Calculated properties

CrPO4 (space group P-1, triclinic) was studied in r²SCAN+U shifted to the HSE06 gap, where its RI at 589 nm (vibration direction 12° from b) equals 1.74, its 589 nm index of refraction with vibration direction nearly normal to (001) equals 1.77 and its n(589 nm) at 8° from the a axis equals 1.86.
SrGa2Sb2O7 (space group R32, rhombohedral) was studied in r²SCAN shifted to the HSE06 gap, where its n(E ⊥ c) at 589 nm equals 1.94 and its n (E ∥ c, λ = 589 nm) equals 1.83.
MgTi2O5 (space group Cmc2_1, orthorhombic) was studied in r²SCAN shifted to the HSE06 gap, where its refractive index n along [100] at λ = 589 nm equals 2.14, its refractive index along the b axis at 589 nm equals 2.19 and its n (E ∥ c, λ = 589 nm) equals 2.20. As measured, MgTi2O5 (Cmcm) has a refractive index of 2.11 (at 589 nm, least principal value).
NaHgIF2 (space group P2_1/m, monoclinic) was studied in r²SCAN+rVV10 shifted to the HSE06 gap, where its refractive index along the b axis at 589 nm equals 1.87, its refractive index (589 nm, 45° from c) equals 1.91 and its n(589 nm) at 33° from the a axis equals 2.23.
YAcUO6 (space group P-31c, trigonal) was studied in r²SCAN shifted to the HSE06 gap, where its n(E ⊥ c) at 589 nm equals 2.03 and its n (E ∥ c, λ = 589 nm) equals 1.91.
PbUO2(SeO3)2 (space group Pmc2_1, orthorhombic) was studied in r²SCAN shifted to the HSE06 gap, where its refractive index n along [100] at λ = 589 nm equals 2.05, its refractive index along the b axis at 589 nm equals 1.91 and its n (E ∥ c, λ = 589 nm) equals 2.04.
Within r²SCAN shifted to the HSE06 gap, BaAg2S2 (space group P-3m1, trigonal) is found to have a n(E ⊥ c) at 589 nm of 2.75 and a n (E ∥ c, λ = 589 nm) of 2.77.
Within r²SCAN+U shifted to the HSE06 gap, Ac2NiSnO6 (space group P21/c) is found to have a 589 nm index of refraction with vibration direction nearly normal to (001) of 2.09, a principal refractive index at 589 nm approximately along b* of 2.09 and a n(589 nm) at 8° from the a axis of 2.10.